DFT results

We ran r2SCAN on BaMg2S3 (0 1 1) (Immm, No. 71) and found that its surface energy is 0.6 J/m².

When the (023) surface of Ti4SiC2 (Cmcm) is calculated with r2SCAN, the surface energy is 2.3 J/m².

When ScHf (0 0 1) (Pmma, No. 51) is calculated with r2SCAN, the surface energy is 1.4 J/m².

We ran r2SCAN+rVV10 on Hg5Pb (1 1 0) (Pmmn, No. 59) and found that its surface energy is 0.5 J/m².

When the (102) surface of Er2FeGe4 (Amm2) is calculated with r2SCAN+rVV10, the surface energy is 1.4 J/m².

We ran r2SCAN on the (20-21) surface of Nb2PdAl3 (P63/mmc) and found that its surface energy is 2.2 J/m².

We ran r2SCAN+rVV10 on the (10-10) surface plane of strontium hexaaluminate (SrAl12O19) and found that its surface energy is 2.2 J/m².

When Mo2CoB2 (0 1 3) (Immm, No. 71) (spin polarisation off) is calculated with r2SCAN, the surface energy is 3.4 J/m².

When Pb2PtO6 (0 1 0) (Pnnm, No. 58) is calculated with r2SCAN, the surface energy is 1.2 J/m².

We ran r2SCAN+rVV10 on the (100) surface of Sn4S5 (I4/m) and found that its surface energy is 0.3 J/m².

When the (20-21) surface of Y3CuAl3Si2 (P-62m) is calculated with r2SCAN, the surface energy is 1.3 J/m².

When the (101) surface of Fe5Co6Al (I4/mmm) is calculated with r2SCAN, the surface energy is 2.9 J/m².